First-principles data

According to r2SCAN with semicore states, an O atom (bonded to 1 In and 2 Zn at 1.87 to 1.99 Å) in amorphous InGaZnO4 of low density (4.75 g/cm³) (defect-free, quenched sample 2) (remark: such values missed their lab check; a learned potential made the glass; the sign means little, as η is near 1) has a ¹⁷O quadrupolar coupling constant C_Q of 5.73 MHz.